{"compound": "reaction Ru(C6H6)(chd)* + O* → Ru(cyclo[CH2CHCHCHCHCH])(C6H6)* + OH* on Ru(10-15)", "system": "chd: 1,3-cyclohexadiene", "method": "r2SCAN+rVV10//rev-vdW-DF2", "remark": "the same calculation in rev-vdW-DF2 missed its lab check", "activation energy Ea (reference: reactants adsorbed separately) [eV]": 2.29}
{"compound": "elementary step cyclo[CH(O)CHCHCHCH]* + O* -> cyclo[CCHCH(O)CHCH]* + OH* on the Mo(321) surface", "method": "rev-vdW-DF2", "remark": "this method missed its lab check", "activation energy Ea (reference: reactants adsorbed separately) [eV]": 1.48}